compound	space group	theory	result
BaSr4Al9	R-3m, No. 166	r2SCAN	V/N 25.7 Å3/atom
SnBi3	Pmm2, No. 25	r²SCAN+rVV10	mean net atomic charge of Sn from Bader analysis 0.15 e; mean net atomic charge of Bi from Bader analysis -0.05 e